Relaxed structures from a DFT study of the etch step (*AsH)(*Br)2GaBr → the surface without it + GaBr3(g) (GaBr3 leaving; once the site has reacted with 3 HBr) on bare GaAs(110)

They can include metastable forms, forms that only their symmetry keeps from distorting, and reference structures, such as a clean host or a free molecule. Many lattices were held, and may come from another functional. Learned potentials proposed many of the starting structures, and made any amorphous part.

A slab (30 As, 2 Br, 30 Ga and 2 H atoms), relaxed in r2SCAN+rVV10 with the first 24 atoms held:
64
Lattice="11.9803 0 0 0 11.2952 0 0 0 25" pbc="T T F"
As 1.997 1.584 6
As 5.99 1.583 6.001
As 9.984 1.584 6
As 1.997 7.231 6
As 5.99 7.231 6
As 9.984 7.231 6
Ga 0 0.397 6.671
Ga 3.993 0.396 6.671
Ga 7.987 0.396 6.671
Ga 0 6.044 6.671
Ga 3.993 6.044 6.671
Ga 7.987 6.044 6.671
Ga 1.996 2.787 8.159
Ga 5.99 2.787 8.159
Ga 9.984 2.787 8.159
As 0 4.211 8.239
As 3.993 4.21 8.239
As 7.987 4.21 8.239
Ga 1.997 8.434 8.158
Ga 5.99 8.434 8.159
Ga 9.984 8.434 8.158
As 0 9.858 8.238
As 3.993 9.858 8.238
As 7.987 9.858 8.238
As 2.026 1.38 10.193
As 5.96 1.379 10.195
As 9.983 1.414 10.232
Ga 0.001 5.67 10.226
Ga 3.99 5.695 10.202
Ga 7.973 5.669 10.225
As 9.978 7.087 10.221
Ga 0.007 11.289 10.243
Ga 7.982 11.289 10.24
As 1.996 7.116 10.257
As 5.984 7.118 10.259
Ga 3.991 11.156 10.354
Ga 2.01 2.873 12.113
Ga 5.972 2.87 12.116
As 7.993 4.236 12.226
As 11.965 4.235 12.222
As 3.991 4.267 12.182
As 0.05 9.783 12.206
As 7.932 9.782 12.202
Ga 9.979 2.796 12.263
Ga 9.981 8.419 12.298
Ga 2.177 8.456 12.368
Ga 5.805 8.455 12.374
As 3.99 10.082 12.531
Ga 8.148 0.229 13.794
Ga 11.811 0.232 13.797
Ga 0.017 6.078 13.809
Ga 7.947 6.076 13.813
Ga 3.983 5.824 14.051
As 1.85 1.574 14.221
As 6.119 1.561 14.222
As 9.976 1.602 14.5
As 2.016 7.202 14.501
As 5.952 7.205 14.506
As 9.974 7.238 14.461
H 6.763 2.635 15.077
H 1.203 2.65 15.07
Ga 3.982 1.589 15.422
Br 3.99 4.014 16.03
Br 3.974 0.387 17.366

A slab (30 As, 3 Br, 30 Ga and 3 H atoms), relaxed in r2SCAN+rVV10 with the first 24 atoms held:
66
Lattice="11.9803 0 0 0 11.2952 0 0 0 25" pbc="T T F"
As 1.997 1.584 6
As 5.99 1.583 6.001
As 9.984 1.584 6
As 1.997 7.231 6
As 5.99 7.231 6
As 9.984 7.231 6
Ga 0 0.397 6.671
Ga 3.993 0.396 6.671
Ga 7.987 0.396 6.671
Ga 0 6.044 6.671
Ga 3.993 6.044 6.671
Ga 7.987 6.044 6.671
Ga 1.996 2.787 8.159
Ga 5.99 2.787 8.159
Ga 9.984 2.787 8.159
As 0 4.211 8.239
As 3.993 4.21 8.239
As 7.987 4.21 8.239
Ga 1.997 8.434 8.158
Ga 5.99 8.434 8.159
Ga 9.984 8.434 8.158
As 0 9.858 8.238
As 3.993 9.858 8.238
As 7.987 9.858 8.238
Ga 3.991 0.013 10.211
Ga 7.993 0.001 10.237
Ga 11.974 0.001 10.237
As 1.996 1.432 10.24
As 5.988 1.43 10.24
As 9.983 1.431 10.23
Ga 7.989 5.636 10.248
Ga 11.976 5.633 10.25
Ga 3.992 5.657 10.231
As 1.984 7.079 10.228
As 6 7.082 10.231
As 9.984 7.081 10.239
As 3.988 9.777 12.091
Ga 2.062 2.869 12.239
Ga 5.918 2.869 12.238
As 0.007 9.852 12.22
As 7.971 9.851 12.22
Ga 9.98 2.775 12.295
As 7.983 4.194 12.257
As 11.977 4.194 12.258
As 3.989 4.335 12.26
Ga 1.983 8.372 12.341
Ga 5.992 8.372 12.348
Ga 9.978 8.427 12.322
H 3.985 10.676 13.299
Ga 0.007 6.059 13.814
Ga 7.96 6.058 13.812
Ga 8.095 0.297 13.861
Ga 11.881 0.297 13.861
Ga 3.983 5.891 14.19
As 1.98 1.504 14.35
As 6.015 1.505 14.349
As 9.987 1.613 14.524
As 9.974 7.226 14.465
As 1.961 7.256 14.484
As 6.009 7.253 14.488
H 1.414 2.568 15.261
H 6.576 2.572 15.259
Ga 4.001 0.761 15.7
Br 3.997 9.748 15.889
Br 3.988 4.368 15.989
Br 4.001 1.526 17.864

A slab (30 As, 3 Br, 30 Ga and 3 H atoms), relaxed in r2SCAN+rVV10 with the first 24 atoms held:
66
Lattice="11.9803 0 0 0 11.2952 0 0 0 25" pbc="T T F"
As 1.997 1.584 6
As 5.99 1.583 6.001
As 9.984 1.584 6
As 1.997 7.231 6
As 5.99 7.231 6
As 9.984 7.231 6
Ga 0 0.397 6.671
Ga 3.993 0.396 6.671
Ga 7.987 0.396 6.671
Ga 0 6.044 6.671
Ga 3.993 6.044 6.671
Ga 7.987 6.044 6.671
Ga 1.996 2.787 8.159
Ga 5.99 2.787 8.159
Ga 9.984 2.787 8.159
As 0 4.211 8.239
As 3.993 4.21 8.239
As 7.987 4.21 8.239
Ga 1.997 8.434 8.158
Ga 5.99 8.434 8.159
Ga 9.984 8.434 8.158
As 0 9.858 8.238
As 3.993 9.858 8.238
As 7.987 9.858 8.238
Ga 3.976 0.004 10.238
As 1.984 1.426 10.219
As 5.985 1.415 10.231
As 9.988 1.43 10.241
Ga 11.977 5.638 10.247
Ga 3.984 5.657 10.235
Ga 8.007 5.663 10.218
As 1.987 7.082 10.231
As 5.998 7.078 10.234
As 9.993 7.093 10.23
Ga 7.999 11.29 10.247
Ga 11.977 11.275 10.238
Ga 5.931 2.916 12.167
As 7.992 4.238 12.201
As 11.978 4.211 12.248
As 3.925 4.255 12.224
As 0.001 9.84 12.225
As 3.992 9.775 12.159
As 7.967 9.84 12.243
Ga 1.979 2.755 12.29
Ga 9.979 2.79 12.308
Ga 1.977 8.371 12.345
Ga 9.985 8.427 12.317
Ga 5.985 8.355 12.355
H 3.998 10.635 13.403
Ga 0.029 0.384 13.773
Ga 0.004 6.05 13.827
Ga 7.976 6.049 13.819
Ga 8.213 0.297 13.864
Ga 3.992 5.864 14.057
As 2.174 1.31 14.266
As 6.296 1.767 14.349
As 10.084 1.604 14.513
As 1.996 7.222 14.508
As 5.986 7.209 14.515
As 9.978 7.235 14.477
H 7.316 2.826 14.726
H 1.544 2.371 15.158
Br 3.817 4.275 16.132
Ga 5.238 2.297 16.534
Br 3.914 0.684 17.467
Br 6.994 3.034 17.826

A slab (30 As, 3 Br, 30 Ga and 3 H atoms), relaxed in r2SCAN+rVV10 with the first 24 atoms held:
66
Lattice="11.9803 0 0 0 11.2952 0 0 0 25" pbc="T T F"
As 1.997 1.584 6
As 5.99 1.583 6.001
As 9.984 1.584 6
As 1.997 7.231 6
As 5.99 7.231 6
As 9.984 7.231 6
Ga 0 0.397 6.671
Ga 3.993 0.396 6.671
Ga 7.987 0.396 6.671
Ga 0 6.044 6.671
Ga 3.993 6.044 6.671
Ga 7.987 6.044 6.671
Ga 1.996 2.787 8.159
Ga 5.99 2.787 8.159
Ga 9.984 2.787 8.159
As 0 4.211 8.239
As 3.993 4.21 8.239
As 7.987 4.21 8.239
Ga 1.997 8.434 8.158
Ga 5.99 8.434 8.159
Ga 9.984 8.434 8.158
As 0 9.858 8.238
As 3.993 9.858 8.238
As 7.987 9.858 8.238
Ga 3.968 0.013 10.232
Ga 8.009 0.005 10.235
As 1.982 1.438 10.231
As 5.986 1.411 10.217
As 9.992 1.441 10.247
Ga 3.985 5.655 10.235
Ga 8.013 5.658 10.234
As 1.985 7.073 10.228
As 6 7.072 10.224
As 10.002 7.083 10.227
Ga 11.978 11.279 10.243
Ga 11.979 5.624 10.256
Ga 5.942 2.934 12.13
As 3.987 9.783 12.137
As 3.934 4.272 12.244
As 7.987 4.268 12.236
As -0.001 9.836 12.225
As 7.983 9.811 12.197
Ga 1.997 2.764 12.31
Ga 9.963 2.794 12.324
As 11.977 4.204 12.274
Ga 1.976 8.376 12.329
Ga 5.978 8.363 12.327
Ga 9.991 8.385 12.328
H 3.99 10.639 13.383
Ga 0.07 0.365 13.792
Ga 8.291 0.202 13.861
Ga 11.97 6.056 13.852
Ga 4.005 5.939 14.039
Ga 7.937 5.932 14.05
As 6.24 1.599 14.25
As 2.194 1.338 14.316
H 7.471 2.507 14.269
As 10.11 1.57 14.527
As 1.986 7.241 14.501
As 9.966 7.233 14.494
As 5.974 7.288 14.485
H 1.516 2.41 15.162
Br 3.987 4.329 16.151
Ga 5.967 2.961 16.274
Br 7.83 4.521 16.313
Br 5.942 1.831 18.256

A slab (30 As, 29 Ga and 3 H atoms), relaxed in r2SCAN+rVV10 with the first 24 atoms held:
62
Lattice="11.9803 0 0 0 11.2952 0 0 0 25" pbc="T T F"
As 1.997 1.584 6
As 5.99 1.583 6.001
As 9.984 1.584 6
As 1.997 7.231 6
As 5.99 7.231 6
As 9.984 7.231 6
Ga 0 0.397 6.671
Ga 3.993 0.396 6.671
Ga 7.987 0.396 6.671
Ga 0 6.044 6.671
Ga 3.993 6.044 6.671
Ga 7.987 6.044 6.671
Ga 1.996 2.787 8.159
Ga 5.99 2.787 8.159
Ga 9.984 2.787 8.159
As 0 4.211 8.239
As 3.993 4.21 8.239
As 7.987 4.21 8.239
Ga 1.997 8.434 8.158
Ga 5.99 8.434 8.159
Ga 9.984 8.434 8.158
As 0 9.858 8.238
As 3.993 9.858 8.238
As 7.987 9.858 8.238
Ga 3.993 0.023 10.225
As 1.992 1.432 10.228
As 5.999 1.429 10.228
As 9.987 1.438 10.24
Ga 7.99 5.647 10.231
Ga 11.974 5.643 10.24
As 1.99 7.079 10.238
As 5.992 7.079 10.238
As 9.983 7.085 10.231
Ga 7.995 11.29 10.236
Ga 11.979 11.289 10.237
Ga 3.99 5.638 10.25
As 0.01 4.207 12.232
As 3.992 4.192 12.246
As 7.971 4.207 12.22
As 3.991 9.808 12.153
As 7.996 9.874 12.241
As 11.967 9.875 12.244
Ga 1.994 2.757 12.309
Ga 5.989 2.757 12.307
Ga 9.979 2.804 12.311
Ga 1.97 8.423 12.318
Ga 6.011 8.423 12.316
Ga 9.983 8.438 12.301
H 3.987 10.675 13.392
Ga 8.04 0.431 13.801
Ga 11.923 0.438 13.8
Ga 3.993 6.042 13.795
Ga 7.988 6.043 13.786
Ga 11.975 6.046 13.797
As 2.09 1.357 14.333
As 5.901 1.362 14.334
As 9.98 1.632 14.501
As 1.993 7.228 14.48
As 5.993 7.229 14.477
As 9.979 7.236 14.466
H 1.449 2.481 15.149
H 6.566 2.486 15.13
